With DFT (PBE), we obtain for neutral Cl<sub>Br</sub> in tetragonal ordered KBr<sub>0.5</sub>Cl<sub>0.5</sub> (P4/mmm) (32-atom supercell, elemental reference states) (remark: doubtful: it includes the strain energy of another functional's geometry) a defect formation energy of -0.37 eV.